{"formula": "Y3SiS2", "sg": "Immm", "case": "(010) surface", "xc": "r2SCAN+rVV10", "work function [eV]": 2.91}
{"formula": "(101) ZnCo2Hf2 surface", "sg": "Immm", "xc": "r2SCAN", "work function [eV]": 3.55}
{"formula": "(110) PdDy2Tb surface", "sg": "Pnma", "xc": "PBEsol", "work function [eV]": 3.38}
{"formula": "(212) CuPt2Zr surface", "sg": "P4/mmm", "xc": "r2SCAN", "work function [eV]": 4.35}
{"formula": "(110) NiFe2B surface", "sg": "Pnma", "xc": "r2SCAN", "work function [eV]": 4.62}
{"formula": "ScGeO", "sg": "P4/nmm", "case": "(201) surface", "xc": "r2SCAN", "work function [eV]": 3.65}
{"formula": "(110) Sn7Mn5 surface", "sg": "I4mm", "xc": "r2SCAN", "work function [eV]": 4.48}
{"formula": "(311) Tc2MoTi surface", "sg": "Fm-3m", "xc": "r2SCAN+rVV10", "work function [eV]": 3.93}
{"formula": "(210) RuScP surface", "sg": "Pnma", "xc": "r2SCAN", "work function [eV]": 4.07}
{"formula": "(110) Zn2Zr13 surface", "sg": "P-1", "xc": "r2SCAN", "work function [eV]": 3.41}
{"formula": "(11-1) Ti5N2 surface", "sg": "C2/c", "xc": "PBEsol", "work function [eV]": 3.38}
{"formula": "(001) Zr4Si3Sb5 surface", "sg": "P-42m", "xc": "r2SCAN", "work function [eV]": 4.95}